DFT results

According to r2SCAN, a neutral Cu vacancy in fluorite-type Al2Cu [Fm-3m] (48-atom cell, Cu-rich) has a formation energy E_f of 1.69 eV.

According to PBE+D3(BJ), a neutral W vacancy (next to 6 S) in WSSe [P-6m2] (24-atom cell) (remark: doubtful: the moment doesn't fit the electron count, so bands are partly filled on this k-mesh) has a net μ_spin per cell of 0.688 μB and a max. atomic spin moment m_s of 0.104 μB.

At the r²SCAN+SOC level, SnGe2 [P3m1] shows a density of states within about 0.4 eV of the Fermi energy of 0.056 states/eV per atom.

At the r2SCAN level, the (110) surface of B2 CoAl [Pm-3m] (8.0 Å film) shows a WF of 4.92 eV.

At the PBE level, a titanium atom occupying a niobium lattice site in Li2NbBiO6 [R-3] (on 1 of 4 sublattice sites) shows a theoretical max. energy gap near E_F of 1.239 eV and a theoretical E_gap (HOMO-LUMO) of 0.000 eV.

According to MACE-MPA-0+D3(BJ) (machine-learned potential), In5P2As2Sb [I-4m2] has a cell volume per atom of 28.6 Å³ per atom.

According to PW91, ZrWSi(010) surface [Ima2] (9.4 Å slab) has a theoretical band gap E_g of 0.00 eV.

According to PBE, half-Heusler CePdBi(110) surface (12.1 Å slab) has a max. atomic spin moment m_s of 1.001 μB.